First-principles data

| Crystal | Symmetry | Case | Theory | Remark | Result |
|---|---|---|---|---|---|
| Nb in place of one Si atom 0.6 Å below the Ni-terminated δ-Ni2Si(100) surface | - | axes b < a < c | RPBE on rescaled rev-vdW-DF2 geometries | the same calculation in rev-vdW-DF2 missed its lab check on pure metals; reference state: metastable, as a structure with a displaced host atom lies lower | segregation energy E_seg with respect to the same type of site at a depth of 3.5 Å (negative if this site is favoured) -0.02 eV |
| tetragonal GaAlSb2 | No. 115 | selenium atom occupying an antimony lattice site (Se_{Sb}), chemically ordered alloy | HSE06 + a hydrogenic model with r²SCAN's band mass | spin-orbit coupling matters here, and is left out; this method missed its lab check | (+1/0) thermodynamic transition level above the valence band edge 1.08 eV; (+1/0) thermodynamic transition level below the conduction band edge 0.01 eV |
| polar Pca2₁ phase of HfO2 with 6.25 cat.% Ba and 6.25 cat.% W | - | stress-free, single Hf28Ba2W2O64 special quasirandom structure, collective polarization reversal through the nonpolar tetragonal intermediate | LDA | not checked against measurements | polarization reversal barrier 30.7 meV per formula unit; energy of the switched state relative to the initial state, with the dopant sites unchanged -14.6 meV per formula unit; ferroelectric polarization P_s along c, half of the total reversal 2P_s 53.2 μC cm⁻² |
| non-crystalline Ga2O3 | - | O atom (bonded to 3 Ga; 2.93 Å from the defect) at an O vacancy holding one H (charge +1; as H on metal; the missing O was bonded to 3 Ga; nearest metals Ga at 1.9 Å, Ga at 1.9 Å, Ga at 2.2 Å, Ga at 3.2 Å and Ga at 3.4 Å) | HSE06 on r²SCAN geometries | such values missed their lab check; a learned potential made the glass | ¹⁷O C_Q 6.80 MHz |
| a-In-Zn-O (cation ratio In:Zn = 1:1) | - | Zn atom (bonded to 4 O; 3.82 Å from the defect) at interstitial H (charge +1; as a hydroxyl; nearest metals In at 2.4 Å, Zn at 2.4 Å, In at 2.7 Å, Zn at 2.7 Å and In at 2.7 Å) | HSE06 on r²SCAN geometries | such values missed their lab check; a learned potential made the glass | ⁶⁷Zn quadrupolar coupling constant C_Q 15.3 MHz |
| alpha-quartz silica | - | tin–potassium complex (Sn_{Si}–K_{i}), charge-state-specific ground-state geometry | HSE06 | depends on the cell's size; not checked against measurements | hydrostatic strain-induced shift in formation energy for charge state q = +1 at ΔV/V = -1.5%, with E_F at the valence band maximum 124 meV; hydrostatic strain-induced shift in formation energy for charge state q = +1 at ΔV/V = +1.5%, with E_F at the valence band maximum -109 meV; ΔE_form (-2% biaxial strain, (001) plane, q = +1, E_F at VBM) 331 meV; ΔE_form (+2% biaxial strain, (001) plane, q = +1, E_F at VBM) -264 meV; ΔE_form (-1% strain, uniaxial stress ∥ [100], q = +1, E_F at VBM, most stable orientation) 29 meV; ΔE_form (+1% strain, uniaxial stress ∥ [100], q = +1, E_F at VBM, most stable orientation) -87 meV |
| elementary step SiCl2OCH(CH3)2* → CH3CH(CH3)O* + SiCl2* over Si/Ti-terminated C54-TiSi2(131) with lattice axes ordered a < b < c | - | - | optB88-vdW//rev-vdW-DF2 | the same calculation in rev-vdW-DF2 missed its lab check; the saddle has no imaginary mode on a rigid slab; the barrier may be too low, as DFT didn't follow the whole path | forward activation barrier from the adsorbed reactant 0.56 eV |
| hydroxylated monoclinic HfO2(001), with 7.6 bridging OH per nm² | - | etch step *Hf + *OH + HF(g) + NH3(g) → *Hf-F + H2O(g) + NH3(g) (HF turning OH into H2O, with NH3 as the proton's relay), 1.06 nm² supercell | ωB97M-V//r²SCAN+rVV10 | not checked against measurements; a barrierless path may exist; a higher saddle may lie on the way; the product is barely a minimum; the saddle covers only a later part of the step; the saddle covers only part of the step | activation energy of the reverse reaction, measured from the adsorbed products 0.04 eV |
| MoO2Br2* → MoO2Br* + Br* on Mo(110) precovered with 23.2 B/nm² | - | supercell area of 1.12 nm² | r²SCAN+rVV10//rev-vdW-DF2 | the same calculation in rev-vdW-DF2 missed its lab check on clean surfaces' barriers; the saddle has no imaginary mode on a rigid slab | transition-state energy relative to the gas-phase reactant -2.03 eV; transition-state energy relative to that on the clean surface, both referenced to the gas phase 3.72 eV |
| OH* on Al/Ru-terminated RuAl(110) | - | supercell area of 1.01 nm² | RPBE//rev-vdW-DF2 | not checked against measurements; the surface itself rearranges | adlayer formation energy per adsorbate at 13.8/nm², with gaseous H2O and H2 as reference states -0.16 eV; adlayer formation energy per adsorbate at 15.8/nm², with gaseous H2O and H2 as reference states -0.05 eV |
| a-In-Zn-O (cation ratio In:Zn = 1:5) | - | O atom (bonded to 1 In and 3 Zn; 2.57 Å from the defect) at interstitial H (charge +1; as a hydroxyl; nearest metals Zn at 2.4 Å, Zn at 2.6 Å, Zn at 2.6 Å, Zn at 2.8 Å and Zn at 2.9 Å) | HSE06 on r²SCAN geometries | such values missed their lab check; a learned potential made the glass; includes a lasting rearrangement of the glass | ¹⁷O C_Q 2.29 MHz |
| a-In-Ga-O (cation ratio In:Ga = 1:2) | - | O atom (bonded to 2 In and 1 Ga at 1.89 to 2.11 Å), quenched, defect-free, sample ID 3 | HSE06 on r²SCAN geometries | such values missed their lab check; a learned potential made the glass | ¹⁷O C_Q 3.47 MHz |
| In-Ga-Zn oxide (amorphous, 2:1:3 metal atomic ratio) | - | O atom (neighbours Zn at 1.90 Å (which has 4 O), Zn at 1.97 Å (4 O), Zn at 1.99 Å (4 O), In at 2.17 Å (5 O); 2.78 Å from the defect) at an O vacancy holding one H (charge -1; as H on metal; the missing O was bonded to 1 In, 1 Ga and 1 Zn; nearest metals Zn at 1.7 Å, Ga at 1.7 Å, In at 2.3 Å, In at 2.8 Å and Zn at 3.2 Å) | LAK on r²SCAN geometries | such values missed their lab check; a learned potential made the glass; it may ionize in a larger cell; metals trap two of the electrons, and in HSE06 such forms are almost never as stable as charge +1; the sign means little, as η is near 1 | ¹⁷O C_Q 1.69 MHz; quadrupolar asymmetry parameter η_Q 0.93 |
| AlCl3(ads) → AlCl2(ads) + Cl(ads) on Al-terminated Al3Ta(110), CH3-precovered at 8.6 nm⁻² | - | supercell area of 1.4 nm² | harmonic transition-state theory on r²SCAN+rVV10//rev-vdW-DF2 | the same calculation in rev-vdW-DF2 missed its lab check on clean surfaces' barriers; the layer has a lower arrangement that the search missed; any barrier to entering the layer is left out; no saddle was found on the path; may be too fast, as any rise to the separated fragments isn't counted | log10 of the reactive sticking probability at 300 °C, assuming no blocking by the layer -10.6 |
| non-crystalline InGaZnO4 | - | Zn atom (neighbours O at 1.92, 2.00, 2.01 and 2.02 Å; nearest metal Zn at 2.92 Å; 3.98 Å from the defect) at an O vacancy with one H 2.9 Å away (charge 0; as H on metal; the missing O was bonded to 3 In and 1 Ga; the metals nearest to the vacant site are In at 1.8 Å, In at 2.2 Å, Ga at 2.2 Å, In at 3.4 Å and In at 3.6 Å) | HSE06 on r²SCAN geometries | not checked against measurements; a learned potential made the glass; it may ionize in a larger cell; the isotropic part lacks core polarization; this form is never the stable one in HSE06 | isotropic HFCC of ⁶⁷Zn 13.3 MHz; principal ⁶⁷Zn hyperfine coupling constant of smallest magnitude 12.8 MHz; intermediate-magnitude principal value of the ⁶⁷Zn hyperfine tensor 12.9 MHz; largest-magnitude principal value of the ⁶⁷Zn hyperfine tensor 14.3 MHz |
| β-Si3N4(0001) terminated with 6.0 OH and 6.0 NH groups per nm² | - | reaction O-H* + WF6 → O-WF5* + HF (first ligand exchange), cell area 1.50 nm² | r²SCAN+rVV10 | one edge is a state of the slab's back | vacuum-aligned highest occupied eigenvalue of the initial slab -6.62 eV; vacuum-aligned lowest empty level of the slab before the surface reaction -1.99 eV; vacuum-referenced highest occupied level of the reacted slab once any volatile product has desorbed -6.77 eV |